Al6AuGe4La2 (R-3m)
functional: r²SCAN
⟨q_Bader⟩(La): 1.47 e
⟨q_Bader⟩(Au): -4.04 e
⟨q_Bader⟩(Al): 1.77 e
⟨q_Bader⟩(Ge): -2.37 e

C15H10BrHgI2N3O (P21/m)
functional: r²SCAN+rVV10
NN Hg–N separation: 2.52 Å
NN Hg–I separation: 2.63 Å

BGaH3NaO10P2 (C2/c)
functional: r²SCAN
P-site Vzz: 3.05 ×10²¹ V/m²
quadrupole asymmetry parameter for phosphorus: 0.40

RbBe4P3 (P4/mmm)
functional: r²SCAN
atomic volume: 16.3 Å³/atom

Cu6Pd5Pt (C2/m)
functional: r²SCAN
NN Pd–Cu separation: 2.62 Å
NN Pt–Cu separation: 2.62 Å

TiPdCu (I4mm)
functional: r²SCAN
interband contribution to ε2 at 3 eV: 23
interband contribution to ε2 at 5 eV: 9.2

Sc2Ir3In (P-3m1)
functional: r²SCAN
spectral reflectance R(λ) at 450 nm: 38 %
spectral reflectance R(λ) at 550 nm: 51 %
spectral reflectance R(λ) at 633 nm: 57 %
spectral reflectance R(λ) at 650 nm: 58 %

Cu2F8LaTl (I422)
functional: r²SCAN
average electron effective mass: 9.40 m_0